Simulation summary

1. Al(C2H5)2Cl* dissociating to Al(C2H5)Cl* + C2H5* on Al/Cu-terminated η2 CuAl(001) in the b < c < a axis convention: rev-vdW-DF2 (remark: this method puts whole depositions too far uphill) reaction energy (each species adsorbed separately) -0.20 eV
2. the reaction Al(CH3)2Cl* + ZrI4* → Al(CH3)2ClI* + ZrI3* on Al-terminated D023-ZrAl3(110): optB88-vdW//rev-vdW-DF2 (remark: this method puts whole depositions too far uphill) reaction energy (each species adsorbed separately) 0.51 eV
3. HfF4 (100) with one HfF4 unit added, ligand transfer F* + Hhfac → hfac* + HF, which hands hfac to the added Hf atom (originally bonded to 6 F), 1.52 nm² slab cell: rev-vdW-DF2//r2SCAN+rVV10 (remark: not checked against measurements; the product has a lower form) reaction energy (from the most strongly bound state found to the separated products) 1.03 eV
4. hydroxylated alpha-phase Al2O3(0001) carrying 5.1 on-top OH and 5.1 bridging OH per nm², etch step *Al + *OH + HBr(g) → *Al-Br + H2O(g) (HBr turning OH into H2O), A_cell = 1.37 nm²: HSE06-D3(BJ)//r2SCAN+rVV10 (remark: not checked against measurements) reaction energy (from the separated reactants to the separated products, at the best site found) -0.50 eV
5. I atom transfer from adsorbed AlI3 to the Al-terminated Ni2Al3(10-11) surface, leaving AlI2*: RPBE//rev-vdW-DF2 (remark: this method puts whole depositions too far uphill) reaction energy (each species adsorbed separately) -0.24 eV
6. reaction Hf(N(CH3)2)Cp(NH)* → Hf(N(CH3)2)CpN* + H* on Hf/N-terminated HfN(100): rev-vdW-DF2 (remark: this method puts whole depositions too far uphill) reaction energy (each species adsorbed separately) 0.38 eV
7. the reaction CH3CNC(CH2)CH2* → CH3CNC(CH)CH2* + H* on Al/Cu-terminated θ-CuAl2(101): RPBE//rev-vdW-DF2 (remark: not checked against measurements) reaction energy (each species adsorbed separately) 0.75 eV
8. hydroxylated monoclinic HfO2(-111) with 2.3×10¹⁴ cm⁻² terminal and 2.3×10¹⁴ cm⁻² bridging OH groups, reaction O-H* + O-Zr(NMe2)3* → (O)2Zr(NMe2)2* + HNMe2 (later ligand exchange; following O-H* + Zr(NMe2)4 → O-Zr(NMe2)3* + HNMe2; the grafted Zr is bonded to two O of the surface), in-plane supercell area 1.31 nm²: ωB97M-V//r2SCAN+rVV10 (remark: not checked against measurements) reaction energy (to the separated products, at the best site found) 1.14 eV
9. fluorinated β-Ga2O3(010) with 11.6×10¹⁴ F/cm², ligand transfer F* + AlCl(CH3)2 → Cl* + AlF(CH3)2, which hands Cl to a top Ga atom (originally bonded to 3 F and 2 O), 1.37 nm² slab cell: RPBE//r2SCAN+rVV10 (remark: not checked against measurements; the ligand ends on another atom; the surface is metastable, as it has a lower form) reaction energy (from the separated reactants to the separated products) -0.42 eV, desorption energy of the gaseous product 0.35 eV
10. Ni(CH2CHCH2)2* → Ni(CH2CHCH2)* + CH2CHCH2* on the Ni/Si-terminated NiSi(010) surface (b < a < c): RPBE//rev-vdW-DF2 (remark: this method puts whole depositions too far uphill) reaction energy (each species adsorbed separately) -1.15 eV
11. amorphous H12Si108 (a-Si:H, 10 at.% H), reaction Si-Si + H2S → Si-SH + H-Si of one molecule with one Si-Si bond, at one representative 2.36 Å bond, attacked Si coordinated to 4 Si, leaving Si coordinated to 4 Si at 88°, 102° and 111° to that bond: rev-vdW-DF2 on r2SCAN+rVV10 geometries (remark: the same calculation in r2SCAN+rVV10 missed its lab check on reaction energies; a learned potential made the glass; other bonds change too; some cells of the glass have a lower form) reaction energy (from the free gas and the empty glass, negative if favourable) 1.50 eV
12. splitting of Al(CH3)F2* into co-products AlF2* and CH3* on the (111) face of platinum: r2SCAN+rVV10//rev-vdW-DF2 (remark: this method puts whole depositions too far uphill; a bond is so stretched that an adsorbate may be little more than its pieces) reaction energy (each species adsorbed separately) -0.32 eV
13. SiCl2I(a) → SiCl2(a) + I(a) on CoSi2(110)-Co/Si: r2SCAN+rVV10//rev-vdW-DF2 (remark: not checked against measurements) reaction energy (each species adsorbed separately) -0.14 eV
14. hydroxylated hexagonal-phase La2O3 (0001) (OH coverage = 10.0 nm⁻²), reaction O-H* + O-AlMe2* → (O)2AlMe* + CH4 (later ligand exchange; following O-H* + AlMe3 → O-AlMe2* + CH4; the grafted Al is bonded to one O and one OH of the surface), in-plane supercell area 1.20 nm²: HSE06-D3(BJ)//r2SCAN+rVV10 (remark: not checked against measurements) reaction energy (to the separated products, at the best site found) -0.36 eV
15. reaction Sc(Me-amd)Cp2* → ScCp2* + Me-amd* on Sc/Si-terminated ScSi(010) (axes c < a < b), Me-amd: N,N'-dimethylacetamidinate: RPBE//rev-vdW-DF2 (remark: this method puts whole depositions too far uphill; an adsorbate's ring lies on the surface, and has nearly left its metal) reaction energy (each species adsorbed separately) -0.82 eV
16. clean GaAs(110) surface, reaction Te (adatom) + As (top layer) → Te (top layer) + As (adatom) (an adatom's exchange into the top layer), in-plane supercell area 1.35 nm²: RPBE//r2SCAN+rVV10 (remark: not checked against measurements) reaction energy 0.13 eV